DFT results

Calculations on a (150)-oriented surface of Ga2NiLa2 (space group Cmcm, No. 63) (spin-paired calculation) with r2SCAN meta-GGA yield an E_surf of 0.9 J/m2.
With r²SCAN+U (on a learned potential's structures, which DFT didn't relax again where its forces were small, with any size correction from that potential's own relaxations), we obtain for Tm2V2O7 (space group Fd-3m) (ion: O, by: vacancy, directions: 3) (remark: here with no correction for the supercell's size) a 3D O vacancy migration barrier of 0.23 eV.
Calculations on cubic perovskite barium ruthenium trioxide with r2SCAN meta-GGA yield a crystal density of 7.35 g/cm^3, a ΔE vs. competing phases of 31 meV atom⁻¹, an E_coh per atom of 5.39 eV/atom and an electronic DOS g(E_F) of 0.25 per eV per atom.
Calculations on the (11-23) surface of (CS2)(S12) (space group R-3m) with r²SCAN+rVV10 yield an E_surf of 0.1 J/m2.
With r²SCAN+rVV10, we obtain for Sc5Pd7K5Te19 (space group Pm, No. 6) a net magnetic moment μ of 0.0 μB/atom.
Calculations on a neutral S vacancy in K12BaY13BiS25 (space group P1) (S-rich) with r2SCAN meta-GGA yield a defect formation enthalpy ΔH_f of 5.2 eV.
Calculations on a (331)-oriented surface of AlNiLu2 (space group Fm-3m, No. 225) with r2SCAN meta-GGA yield a work function Φ of 3.4 eV.
With r²SCAN+U, we obtain for ilmenite-type MnZnO3 (element: O) an O vacancy formation energy E_vac at the surface of 3.34 eV.